{"formula": "TaReS2I2", "sg": "Imm2, No. 44", "xc": "r2SCAN+rVV10", "net spin moment [μB per atom]": 0.0}
{"formula": "Cu2MnO5", "sg": "Cc, No. 9", "xc": "r2SCAN+U", "maximum local moment m_max [μB]": 2.38, "Js [T]": 0.00, "E(lowest non-FM order) − E(FM) [meV per magnetic atom]": -39.6}